According to r2SCAN, the (110) surface plane of AgScHfSe4 (No. 74) has a surface energy of 0.51 J/m².
According to a learned potential, on slabs that it relaxed and DFT didn't, KLiRh2Pb5 (No. 140) (face: (0 0 1)) has a mean surface energy of the equilibrium shape, from slabs that a learned potential relaxed and DFT didn't of 0.56 J/m², a share of the equilibrium shape on its main form of face, from slabs that a learned potential relaxed and DFT didn't of 24 %, a flatness of the equilibrium shape, from slabs that a learned potential relaxed and DFT didn't of 1.21, an elongation of the equilibrium shape, from slabs that a learned potential relaxed and DFT didn't of 1, a sphericity of the equilibrium shape, from slabs that a learned potential relaxed and DFT didn't of 0.95 and a share of the equilibrium shape on {001}, from slabs that a learned potential relaxed and DFT didn't of 24 %.
According to r2SCAN, Ta6Nb2PS (P4mm) has a shear modulus of 70 GPa and a Young's modulus of 179 GPa.
At the r2SCAN+rVV10 level, the (102) surface plane of CdAl2SiSb4 (No. 121) shows an ionization potential of 5.01 eV.